Task: estimate the r²SCAN with HSE06's shift result for amorphous Ge27Sb15Se29Te29 (remark: a learned potential made the glass).
Answer: n(1550 nm) 3.770

Q: What does r²SCAN+rVV10 give for non-crystalline Si$_{20.6}$Al$_{7.4}$Y$_{7}$Zr$_{3.9}$O$_{42.8}$N$_{18.4}$ (remark: a learned potential made the glass)?
A: The density is 3.707 g/cm^3, the elastic modulus is 135 GPa, the mean cation coordination number is 4.76, the average bond distance is 1.937 Å and the E$_{form}$ is -2.63 eV atom⁻¹.

Q: What does r²SCAN with HSE06's shift give for non-crystalline gallium silicon tungsten oxide (Ga$_{0.5}$Si$_{0.3}$W$_{0.2}$O$_{1.95}$) (remark: a learned potential made the glass)?
A: The calculated Tauc band gap is 4.53 eV and the n(633 nm) is 1.710.

Q: What does r²SCAN+rVV10 give for non-crystalline Si–Ta–Hf–Zr–O (21.2 at.% Si, 7.7 at.% Ta, 1.6 at.% Hf, 1.6 at.% Zr and 67.9 at.% O) (remark: a learned potential made the glass)?
A: The density is 3.952 g/cm^3, the elastic modulus is 73.3 GPa, the mean cation coordination number is 4.47, the average bond distance is 1.762 Å and the E$_{form}$ is -3.03 eV atom⁻¹.

Q: What does r²SCAN with HSE06's shift give for non-crystalline lead barium tellurium oxide (Pb$_{0.5}$Ba$_{0.2}$Te$_{0.3}$O$_{1.3}$) (remark: a learned potential made the glass)?
A: The calculated Tauc band gap is 2.91 eV and the n(633 nm) is 2.203.

Task: estimate the r²SCAN+D3 result for non-crystalline S-Ge (34 at.% Ge, balance S) (remark: a learned potential made the glass).
Answer: E$_{form}$ -0.267 eV atom⁻¹

Q: What does r2SCAN give for non-crystalline S-Ge-Te (30 at.% Ge and 21 at.% Te, balance S) (remark: a learned potential made the glass)?
A: The static dielectric constant ε$_{0}$ is 8.73.

Q: What does r²SCAN+rVV10 give for non-crystalline boron zinc silicon aluminum oxide (B$_{0.5}$Zn$_{0.22}$Si$_{0.2}$Al$_{0.08}$O$_{1.49}$) (remark: a learned potential made the glass)?
A: The density is 2.658 g/cm^3, the elastic modulus is 40.9 GPa, the mean cation coordination number is 3.57, the average bond distance is 1.622 Å and the E$_{form}$ is -2.49 eV atom⁻¹.

Task: estimate the r²SCAN+rVV10 result for non-crystalline lanthanum scandium hafnium oxide (La$_{0.45}$Sc$_{0.45}$Hf$_{0.1}$O$_{1.55}$) (remark: a learned potential made the glass).
Answer: density 5.750 g/cm^3, elastic modulus 109 GPa, mean cation coordination number 6.28, average bond distance 2.298 Å and E$_{form}$ -3.76 eV atom⁻¹

Task: estimate the r²SCAN with HSE06's shift result for non-crystalline lead titanium tellurium oxide (Pb$_{0.5}$Ti$_{0.44}$Te$_{0.06}$O$_{1.5}$) (remark: a learned potential made the glass).
Answer: calculated Tauc band gap 3.36 eV and n(633 nm) 2.370

Q: What does r2SCAN give for non-crystalline silicon boron aluminum oxide (Si$_{0.67}$B$_{0.17}$Al$_{0.16}$O$_{1.835}$) (remark: a learned potential made the glass)?
A: The static dielectric constant ε$_{0}$ is 4.08.

Task: estimate the r2SCAN result for non-crystalline tantalum lead titanium oxide (Ta$_{0.5}$Pb$_{0.25}$Ti$_{0.25}$O$_{2}$) (remark: a learned potential made the glass).
Answer: static dielectric constant ε$_{0}$ 20.9

Q: What does r²SCAN+rVV10 give for non-crystalline Se-Te-Ge-Sb (29 at.% Te, 20 at.% Ge and 5 at.% Sb, balance Se) (remark: a learned potential made the glass)?
A: The density is 4.772 g/cm^3, the elastic modulus is 16.5 GPa, the mean coordination number is 2.50, the average bond distance is 2.517 Å and the E$_{form}$ is -0.0994 eV atom⁻¹.

Task: estimate the r²SCAN+rVV10 result for non-crystalline Si$_{35.8}$O$_{49.4}$N$_{14.8}$ (remark: a learned potential made the glass).
Answer: density 2.485 g/cm^3, elastic modulus 107 GPa, mean cation coordination number 3.98, average bond distance 1.657 Å and E$_{form}$ -2.43 eV atom⁻¹

Q: What does r2SCAN give for a-Co-Fe-B-Hf (26 at.% Fe, 15 at.% B and 9 at.% Hf, balance Co) (remark: a learned potential made the glass)?
A: The density is 9.130 g/cm^3, the mean coordination number is 12.1, the average bond distance is 2.515 Å and the E$_{form}$ is -0.0365 eV atom⁻¹.

Task: estimate the r²SCAN with HSE06's shift result for amorphous Si57Al27Y16 oxynitride with 35% N (remark: a learned potential made the glass).
Answer: calculated Tauc band gap 5.01 eV and n(633 nm) 1.830

Task: estimate the r²SCAN with HSE06's shift result for non-crystalline zinc tungsten germanium oxide (Zn$_{0.68}$W$_{0.2}$Ge$_{0.12}$O$_{1.52}$) (remark: a learned potential made the glass).
Answer: calculated Tauc band gap 3.86 eV and n(633 nm) 1.954

Q: What does r²SCAN+rVV10 give for amorphous H48B18N18Si16 at 2.170 g/cm³ (remark: a learned potential made the glass)?
A: The elastic modulus is 130 GPa, the average bond distance is 1.714 Å, the E$_{form}$ is -0.256 eV atom⁻¹ and the pressure P is 12 GPa.

Task: estimate the r2SCAN result for non-crystalline boron silicon phosphorus oxide (B$_{0.69}$Si$_{0.26}$P$_{0.05}$O$_{1.68}$) (remark: a learned potential made the glass).
Answer: static dielectric constant ε$_{0}$ 3.71

Task: estimate the r2SCAN result for non-crystalline silicon aluminum oxide (Si$_{0.71}$Al$_{0.29}$O$_{1.855}$) (remark: a learned potential made the glass).
Answer: E$_{form}$ -2.949 eV atom⁻¹

Q: What does r2SCAN give for a-Ni-B (22 at.% B, balance Ni) (remark: a learned potential made the glass)?
A: The density is 8.390 g/cm^3, the mean coordination number is 11.9, the average bond distance is 2.365 Å and the E$_{form}$ is -0.0752 eV atom⁻¹.

Task: estimate the r2SCAN result for a-Fe-P-Cr-Co (21 at.% P, 10 at.% Cr and 5 at.% Co, balance Fe) (remark: a learned potential made the glass).
Answer: density 6.964 g/cm^3, mean coordination number 12.1, average bond distance 2.576 Å and E$_{form}$ -0.0891 eV atom⁻¹

Task: estimate the r²SCAN with HSE06's shift result for amorphous Hf52La25Si23 oxide (remark: a learned potential made the glass).
Answer: calculated Tauc band gap 5.81 eV and n(633 nm) 1.951

Task: estimate the r2SCAN result for a-CuY (remark: a learned potential made the glass).
Answer: density 5.807 g/cm^3, mean coordination number 11.7, average bond distance 3.111 Å and E$_{form}$ -0.143 eV atom⁻¹